Calculated properties

We ran transition-state theory on ωB97M-V//r²SCAN+rVV10 (no better than guessing on published processes) on the initial uptake of tetraisopropoxohafnium with no inhibitor on H-passivated Si(100)-2×1 surface (one H per dimer atom) relative to amorphous SiO₂ with 4.1 OH groups per nm² (10 Pa precursor partial pressure) (remark: r2SCAN+rVV10 missed its lab check on sticking probabilities; first steps on ideal surfaces, not a film's selectivity; one patch of a glass that a learned potential made; the limits are for a further step that takes 1 s or no time; the slab has a lower form; this approach missed its lab check on selectivity) and found that its lower limit of log10 of the uptake rate on H-terminated Si over that on SiO2 (150 °C) is -12.4, its lower limit of log10 of the uptake rate on H-terminated Si over that on SiO2 (250 °C) is -11.3, its lower limit of log10 of the uptake rate on H-terminated Si over that on SiO2 (350 °C) is -10.5, its upper limit of log10 of the uptake rate on H-terminated Si over that on SiO2 (150 °C) is -9.5, its upper limit of log10 of the uptake rate on H-terminated Si over that on SiO2 (250 °C) is -9.1 and its upper limit of log10 of the uptake rate on H-terminated Si over that on SiO2 (350 °C) is -8.8.